Calculated properties

Task: estimate the optB88-vdW result for Fe_Ni in YbNi2B2C [I4/mmm, No. 139] (25% Fe doping).
Answer: density of states within about 0.4 eV of the Fermi level 0.538 states/eV per atom

Q: What does LDA give for the ScCo4Sn2Ge4(001) surface [I-42m, No. 121] (12.4 Å thick layer)?
A: The density of states within about 0.2 eV of the Fermi level is 0.594 states/eV per atom.